Task: estimate the PW6B95-D3(BJ)//ωB97X-D3(BJ) result for the gas-phase reaction Si(CH3)2(N(CH3)2)2 + HOSiH2OSiH2OH → Si(CH3)2(N(CH3)2)(OSiH2OSiH2OH) + HN(CH3)2 (second reactant: a molecular model of a pair of neighbouring silanols; surface modeled: silica) (remark: not checked against measurements; a proton relay through the neighboring OH wasn't searched, and can be far lower; part of the path wasn't followed, so the barrier may be higher).
Answer: enthalpy of activation at 298 K (singlet pathway, from separated reactants) 20.0 kJ mol⁻¹